Simulation summary

When an O atom (of a hydroxyl; neighbours Zn at 2.03 Å (which has 4 O), Zn at 2.05 Å (4 O), Zn at 2.17 Å (3 O); H at 0.966 Å; 0.97 Å from the defect) at an O vacancy holding two H (charge +2; as one H on metal and a hydroxyl; the missing O was bonded to 1 In, 2 Ga and 1 Zn; nearest metals Zn at 1.8 Å, In at 2.0 Å, Ga at 2.4 Å, Ga at 2.8 Å and Ga at 3.2 Å) in amorphous In-Ga-Zn oxide (In:Ga:Zn = 1:2:1) is calculated with HSE06 ΔSCF on r2SCAN geometries (remark: a learned potential made the glass; includes a lasting rearrangement of the glass; without the cell's charged background, about 0.2 eV higher per unit of positive charge), the core-level O 1s binding-energy shift (relative to its element's mean in the defect-free film) is 2.10 eV. We ran rev-vdW-DF2 on the reaction CC(O)O* → CO2* + C* on Mo(110) (remark: this method missed its lab check) and found that its activation barrier from the adsorbed reactant is 1.01 eV. We ran rev-vdW-DF2 on one Ge atom filling a monovacancy 4.7 Å beneath the Al(111) surface and found that its height of Ge above the clean surface's top atoms is -4.62 Å, its displacement of Ge from the lattice site is 0.08 Å, its distance from Ge to the nearest Al is 2.80 Å, its Bader charge of Ge is -1.07 e and its largest displacement of a host atom is 0.04 Å. We ran r2SCAN+rVV10 on the band of the N-C stretch of CH2 bonded to C and N (mixed with the N-C stretch of CH3 bonded to N; skeletal bend at Hf bonded to three N and O; one mode per cell) at the reacting site before the step O-H* + O-Hf(NEtMe)3* → (O)2Hf(NEtMe)2* + HNEtMe (earlier: Hf(NEtMe)4 binds at O-H and loses NEtMe as HNEtMe) on amorphous SiO2 slab bearing 4.1 OH per square nanometer of surface (1.5 nm² supercell) (remark: such values missed their lab check in r2SCAN+rVV10; one small patch, and a learned potential made the glass) and found that its harmonic wavenumber is 1169 cm-1. When zinc blende Ga0.75Sc0.25N with B on 2.08% of the cation sites (stress-free, one quasi-random Ga35Sc12BN48 cell) is calculated with r2SCAN+rVV10 (remark: the same calculation in HSE06 missed its lab check), the calculated band gap (counting any defect levels) is 2.83 eV. We ran HSE06 on r2SCAN geometries on a Zn atom (bonded to 5 O; 3.56 Å from the defect) at an O vacancy (charge +2; the missing O was bonded to 1 In, 1 Ga and 2 Zn; nearest metals In at 2.4 Å, Zn at 2.5 Å, Zn at 2.8 Å, Ga at 3.0 Å and Ga at 3.3 Å) in amorphous In-Ga-Zn oxide (In:Ga:Zn = 1:3:2) (remark: such values missed their lab check; a learned potential made the glass) and found that its quadrupole coupling C_Q of ⁶⁷Zn is 17.1 MHz. We ran GGA-PBEsol on monolayer SnS in the SnS-type structure (+4% in-plane biaxial strain, relaxed starting from a polar phase) (remark: not checked against measurements) and found that its valence band maximum relative to the vacuum above is -4.871 eV and its conduction band minimum relative to the vacuum above is -3.473 eV. When the reaction Si-O + H2O → Si-OH + H-O of one molecule with one Si-O bond in fluorinated silica glass (SiOF) at 7 at.% F (simulated as Si36F8O68) (one bond chosen as representative, 1.63 Å long, coordination 4 O at the attacked Si and 2 Si at the leaving O, angle at that O 130°) is calculated with r2SCAN+rVV10 (remark: this method missed its lab check on reaction energies; the glass is a bond-switching model), the reaction energy (from the free gas and the empty glass, negative if favourable) is 0.24 eV. When the aqueous wet-etch step in which two HF together break the Si-O bond of the SiO2 model Si(OSiH3)2(OH)-OSiH3 (3 more waters included explicitly, 1 mol dm⁻³ etchant with its components already associated, proceeds associatively) is calculated with ωB97M-V/C-PCM//B3LYP-D4 (remark: this method missed its lab check; in ωB97M-V/SMD it lies below a neighboring minimum, so is no barrier from that side), the Gibbs energy of the second transition state relative to the separated reactants (H transfer, 25 °C) is 54.8 kJ/mol and the Gibbs energy of the third transition state relative to the separated reactants (Si-O breaks, 25 °C) is 48.6 kJ/mol. When the gas-phase reaction Zr(MeCp)2Me(OMe) + NH3 → Zr(MeCp)Me(NH2)(OMe) + MeCpH is calculated with ωB97M(2)//PBE0-D3(BJ) (remark: not checked against measurements), the reaction enthalpy at 298 K is 97.5 kJ/mol. We ran r2SCAN+rVV10 on a neutral Ga atom on Si's site in hydrogen-terminated Si(001)-2×1 surface, in-plane strain +3.0% (positive = tensile) (surface cell area 2.51 nm²) and found that its mean length of the Ga atom's bonds to the host (in the sixth atomic layer) is 2.41 Å, its mean length of the Ga atom's bonds to the host (in the ninth atomic layer) is 2.41 Å and its mean length of the Ga atom's bonds to the host (in the top atomic layer, without that site's H) is 2.41 Å. When gaseous Ti(NH2)2 (name: diamidotitanium) is calculated with ωB97X-D3(BJ), the zero-point energy is 1.306 eV, the lowest harmonic wavenumber is 132 cm-1 and the highest harmonic wavenumber is 3639 cm-1. We ran r²SCAN on an O atom (bonded to 2 In and 1 Ga; 3.57 Å from the defect) at interstitial H (charge -1; as a hydroxyl; nearest metals Ga at 2.5 Å, In at 2.6 Å, Ga at 2.8 Å, In at 3.2 Å and In at 3.3 Å) in a-InGaO (In:Ga = 1:1) (remark: such values missed their lab check; a learned potential made the glass; metals trap two of the electrons, and in HSE06 such forms are almost never as stable as charge +1) and found that its quadrupole coupling C_Q of ¹⁷O is 5.88 MHz and its field-gradient asymmetry η is 0.60. When the reaction SiH2CH3* + H* → SiH2* + CH4(g) (elimination from an adsorbed fragment; the group's CH3 leaves with the other site's H) at two bonded surface atoms (Ge-SiH2CH3 and Ge-H) on otherwise H-terminated Si(110) (1.25 nm² surface cell) is calculated with HSE06-D3(BJ)//r2SCAN+rVV10 (remark: its k-points omit Γ, so the gap may be too wide; the path's product lies well above the lowest), the calculated gap of the thin slab with its surface states (after the step, with any gaseous product gone) is 1.30 eV, the highest occupied level of the slab (after the step, with any gaseous product gone, relative to vacuum) is -5.06 eV and the lowest unoccupied level of the slab (after the step, with any gaseous product gone, relative to vacuum) is -3.76 eV. When the Si(NH2)2(OH)-NHSiH3 + NH3 reaction in water (Si–N bond breaking, silicon nitride cluster model) (extra explicit waters: 3, etchant: 1 M, mechanism: associative) is calculated with PBE0-D3(BJ)/SMD//B3LYP-D4 (remark: this method missed its lab check), the Gibbs energy of the fourth transition state relative to the separated reactants (Si-N breaks, 25 °C) is 77.9 kJ/mol and the Gibbs energy of the product complex relative to the separated reactants (25 °C) is 12.7 kJ/mol. We ran LAK on r2SCAN geometries on an In atom (neighbours O at 2.05, 2.11, 2.15, 2.17 and 2.21 Å; nearest metal Zn at 2.99 Å; 2.37 Å from the defect) at an O vacancy (charge +2; the missing O was bonded to 3 In and 2 Zn; nearest metals Zn at 2.2 Å, In at 2.4 Å, In at 2.4 Å, Zn at 2.4 Å and In at 2.6 Å) in a-InZnO (In:Zn = 1:2) (remark: such values missed their lab check, which had only other elements; a learned potential made the glass; the sign means little, as η is near 1) and found that its quadrupole coupling C_Q of ¹¹⁵In is 227 MHz and its field-gradient asymmetry η is 0.97. We ran r2SCAN+rVV10 on ZrO2 in the monoclinic P21/c phase (fully relaxed cell) and found that its shortest edge of the pseudocubic cell is 5.129 Å, its middle edge of the pseudocubic cell is 5.230 Å and its longest edge of the pseudocubic cell is 5.293 Å. When tetrakis(tert-butoxo)hafnium adsorbed on a full inhibitor layer of acetylacetone (enol) (bound by Hacac → C5H7O2* + ½ H2; 2.7 per nm²), less one molecule per cell, on bare (111) face of copper (1.48 nm² surface unit cell) is calculated with transition-state theory on optB88-vdW//r2SCAN+rVV10 (remark: not checked against measurements; the inhibitors move aside, over an unknown barrier; with estimated vibrations), the Arrhenius activation energy of molecular desorption (250 °C) is 1.24 eV, the log10 of the rate constant of molecular desorption in s⁻¹ (150 °C) is 6.1, the log10 of the rate constant of molecular desorption in s⁻¹ (250 °C) is 8.9 and the log10 of the rate constant of molecular desorption in s⁻¹ (350 °C) is 10.8. We ran TASK on r2SCAN geometries on R3m InGaZnO4 with 11.1% of the In atoms replaced by Nb (1.4×10²¹ cm⁻³) (crystal with separate Ga and Zn layers, neutral dopants in a periodic supercell, undoped r2SCAN lattice parameters, Cs site symmetry, without SOC) (remark: not checked against measurements; another form is close in energy, and other methods may prefer it; dopant states pin the Fermi level, so the carrier count is an estimate) and found that its mean energy of the minority-spin Nb d level in the conduction band (above the valence band edge) is 4.93 eV, its bottom of the minority-spin Nb d level in the conduction band (above the valence band edge) is 4.45 eV, its top of the minority-spin Nb d level in the conduction band (above the valence band edge) is 5.61 eV, its filling of the minority-spin Nb d level in the conduction band is 0.0 % and its share on Nb of the minority-spin Nb d level in the conduction band is 62 %. When the gas-phase ion-pair formation e⁻ + nBuNH2 → CH3CH2CH2CH2NH⁺ (rearranged) + H⁻ + e⁻ (parent molecule: butylamine) is calculated with CCSD(T)//ωB97X-D3(BJ) (remark: not checked against measurements), the thermochemical threshold energy at 0 K is 8.68 eV. When Cl-doped SnO2 (P42/mnm, 1.04% of O sites substituted, 5.7×10²⁰ cm⁻³) (periodically arranged neutral dopants, cell fixed to the undoped r2SCAN one, site point group mm2, spin-orbit interaction omitted) is calculated with TASK on r2SCAN geometries (remark: not checked against measurements; another form is close in energy, and other methods may prefer it), the Fermi level above the conduction band edge (undoped host with as many electrons in rigid bands) is 0.827 eV and the density of states at the Fermi level (undoped host with as many electrons in rigid bands) is 1.2e+21 per eV per cm³. When the reaction PH2(tBu) → PH(tBu)* + H* (opening one of the surface's Si-Si bonds; PH2(tBu) = (tert-butyl)phosphine) on H-capped silicon (100)-(2×1) surface, one H on each atom of the dimers (lateral cell area 1.18 nm², under 10 Pa of gas) is calculated with transition-state theory on ωB97M-V//r2SCAN+rVV10 (remark: r2SCAN+rVV10 missed its lab check on sticking probabilities; the product can fall back, so it assumes a further step that takes 1 s), the log10 of the net rate per site in s⁻¹, ignoring competing reactions (150 °C) is -12.4, the log10 of the net rate per site in s⁻¹, ignoring competing reactions (250 °C) is -10.1, the log10 of the net rate per site in s⁻¹, ignoring competing reactions (350 °C) is -8.8 and the log10 of the net rate per site in s⁻¹, ignoring competing reactions (450 °C) is -9.1. When randomly placed Al vacancies in AuAl2 (Fm-3m) (5.8 per 100 lattice sites, or 9% of the Al sites, atoms at rest, averaged over directions) is calculated with LDA + Kubo-Greenwood on PBEsol geometries (remark: not checked against measurements; spin-orbit coupling, which is left out, would probably raise it), the residual resistivity is 37.6 μΩ cm and the residual resistivity per defect concentration is 6.5 μΩ cm per % of sites. We ran rev-vdW-DF2 on Ru(tmm)(CO) adsorbed on Ru(10-15) (tmm: trimethylenemethane) (remark: this method missed its lab check) and found that its formation energy (against Ru(s), CH4(g), H2O(g) and H2(g)) is 2.95 eV. When a Si atom (in C6H18N3Si; bonded to 3 N, and to 3 Co of the surface) of reacted SiH(NMe2)3 (split into C6H18N3Si (on Co) and H (on Co)) on adsorbate-free Co (0001) facet (at a coverage of 1.19/nm²) is calculated with RPBE ΔSCF on r2SCAN+rVV10 geometries (remark: its lab check passed, but had no case like this; other products may be lower), the core-level Si 2p3/2 binding energy (from the Fermi level, calibrated to one measured line) is 100.65 eV. When one Ir atom on free-standing pristine monolayer h-BN, at 6% biaxial tension (where it lands, in a periodic sheet of 72 atoms) is calculated with r2SCAN+rVV10, the highest filled level relative to the vacuum (on the atom's side) is -5.25 eV and the lowest empty level relative to the vacuum (on the atom's side) is -4.07 eV. When the C-O pair (interstitial C and O off-centre on a vacant Ir site) in cubic Ir (#225) (108-atom host supercell, solutes separated by 2.68 Å, no host atom adjacent to both, 5 iridium atoms around C and 3 around O) is calculated with r²SCAN, the change in the relaxation volume on pairing is -1.2 Å³, the largest displacement of a host atom is 0.12 Å, the Bader charge of C is -0.52 e, the shortest C-Ir distance is 2.00 Å, the Bader charge of O is -0.80 e and the shortest O-Ir distance is 2.00 Å. When an N atom (in C6H18N3Sn; bonded to 2 C and Sn, and to Si of the surface; one of 2 alike) of reacted Sn(NMe2)4 (split into C6H18N3Sn (on Co and Si) and C2H6N (on Si)) on Si-terminated bare CoSi2(111) surface (outermost trilayer Si-Co-Si) (at a coverage of 0.91/nm²) is calculated with r2SCAN+rVV10 (remark: other products may be lower), the shortest bond length N-C is 1.47 Å, the longest bond length N-C is 1.48 Å, the bond length N-Sn is 2.31 Å, the bond length N-Si (to the surface) is 1.92 Å and the height above the adsorbate-free surface's top heavy atom is 2.1 Å. When H solute at the Σ3 (112)[1-10] STGB in fcc Rh (0.71 nm² per solute atom) is calculated with GGA-PBEsol (remark: only its sign in r2SCAN was checked against measurements), the Rice-Wang change in the work of separation per solute atom (negative if embrittling) (solute left where the cleavage finds it) is -0.46 eV. When the gas-phase conversion of SiH2Cl2 to SiHCl2N(CH3)2 via protonolysis by HN(CH3)2 with release of H2 is calculated with transition-state theory with Eckart tunneling on PBE0-D3(BJ)//ωB97X-D3(BJ) (remark: the same calculation in ωB97M-V missed its lab check on rates), the log10 of the rate constant in cm³ molecule⁻¹ s⁻¹ (100 °C, high-pressure limit) is -28.4, the log10 of the rate constant in cm³ molecule⁻¹ s⁻¹ (200 °C, high-pressure limit) is -25.6, the log10 of the rate constant in cm³ molecule⁻¹ s⁻¹ (300 °C, high-pressure limit) is -23.7 and the log10 of the rate constant in cm³ molecule⁻¹ s⁻¹ (400 °C, high-pressure limit) is -22.3. We ran scalar-relativistic r2SCAN on a two-atom system of uncharged Be and Ge in free space (interaction energy as a fraction of the bare internuclear repulsion, lowest state identified) (remark: not checked against measurements) and found that its screening function (1.4 Å apart) is 0.00390, its screening function (1.5 Å apart) is 0.00221, its screening function (1.6 Å apart) is 0.000844, its screening function (1.8 Å apart) is -0.000928 and its screening function (2 Å apart) is -0.00178. We ran PBE0-D3(BJ)//ωB97X-D3(BJ) on the dissociative attachment process e + AlFI2 → I⁻ + AlFI in the gas phase (remark: not checked against measurements) and found that its thermochemical threshold energy at 0 K is 0.37 eV.